Computed values

compound & symmetry & system & method & remark & result \\
\hline
BaCaZn & C2/m & - & r²SCAN & - & formation energy -0.11 eV per atom \\
La2Ag2SiSn & P3m1 & (11-20) surface, 4.6 Å film & r²SCAN & doubtful: the gap is so narrow that the bands may be crossed or inverted & calculated band gap 0.13 eV \\
Cs₂Pd₃S₄ & Fmmm, #69 & (110) slab, thickness t = 10.8 Å & HSE06 & doubtful: the run may have ended in a false, metastable or unconverged electronic or spin state & calculated band gap 0.00 eV \\
TaSe2H & R3m & sheet, 3 layers & HSE12s & - & calculated smallest direct gap 2.843 eV \\
ZrIr₂Ni & P4/mmm, #123 & - & MS1 & - & density of states within about 0.4 eV of the Fermi level 0.712 states/eV per atom \\
NbMo6 & R-3 & - & MACE-MPA-0 (machine-learned potential) & without LO-TO splitting & highest zone-center phonon 238 cm⁻¹ \\
AlB2-type ScB2 & P6/mmm & Sb substituting for Sc, 1 in 8 & LDA & - & density of states within about 0.4 eV of the Fermi level 0.311 states/eV per atom \\
Ti₃V₂CrC₆ & C2/m, #12 & - & PBEsol & - & density of states within about 0.4 eV of the Fermi level 0.437 states/eV per atom \\